Formula & Symmetry & System & Theory & Remark & Result \\
\hline
InRuO3 & Pnma & - & PBEsol & - & DOS within ~0.4 eV of E_F 0.579 states/eV per atom; spin polarisation in the vicinity of the Fermi level -28.01 %; highest spin magnetic moment among all atomic sites 0.688 μB \\
CoPt2Pd5 & I4/mmm & spins ferromagnetic & rSCAN & - & DOS within ~0.4 eV of E_F 1.167 states/eV per atom; spin polarisation in the vicinity of the Fermi level -27.29 %; highest spin magnetic moment among all atomic sites 2.333 μB \\
HfZrB & P2/m & - & vdW-DF3-opt1 & - & DOS within ~0.4 eV of E_F 0.641 states/eV per atom \\
BaNbP2O8 & P-3m1 & +2.25% shear strain between [0001] and [1-100] & rSCAN & doubtful: a missing or small moment may come from starting with too little spin, or none & DOS within ~0.4 eV of E_F 0.384 states/eV per atom \\
LiZrPdTl & P-43m & - & mBEEF & - & DOS within ~0.4 eV of E_F 0.306 states/eV per atom \\
Ba₃TiAl₂O₉ & P-3m1 & - & r2SCAN & - & DOS within ~0.4 eV of E_F 0.711 states/eV per atom \\
Ni₉AuSn₂ & P4/mmm & - & MVS & - & DOS within ~0.4 eV of E_F 1.010 states/eV per atom; spin polarisation in the vicinity of the Fermi level -51.63 %; highest spin magnetic moment among all atomic sites 0.653 μB \\
YRu4Si6 & I-42m & - & HSE12s & - & DOS within ~0.4 eV of E_F 0.313 states/eV per atom \\
ZrSn₂Se₆ & P-31c & - & LDA & - & DOS within ~0.4 eV of E_F 0.376 states/eV per atom \\
Cu₄Al & P2₁3 & (001)-plane biaxial strain: +3%, cell clamped out of plane & r2SCAN & doubtful & DOS within ~0.4 eV of E_F 0.288 states/eV per atom; strain energy E_s 19.18 meV/atom \\
NbZr₃Se₅Te₃ & P3m1 & - & rVV10 & - & DOS within ~0.4 eV of E_F 0.552 states/eV per atom \\
Ru₂Ni₃PtAl₆ & P4/mmm & - & PBEsol+SOC & - & DOS within ~0.4 eV of E_F 0.390 states/eV per atom \\